Computed values

Al₃MoTi₄ (Cm, no. 8) / r2SCAN / volume per atom: 16.1 Å³ per atom
AlIn₅Pt₃ (P3m1, no. 156), -0.5% uniaxial strain along [0001] / MACE-MPA-0 (machine-learned potential) / volume per atom: 21.9 Å³ per atom